Calculations on Be substituting for Ni in amorphous Ni60Nb40 (averaged over the different sites) with PBEsol on r2SCAN geometries (remark: not checked against measurements; a learned potential made the glass; only 2 sites gave a value; sites were chosen for an easy hop of the host's atom) yield a barrier to hop into a neighbouring Ni vacancy of 0.15 eV.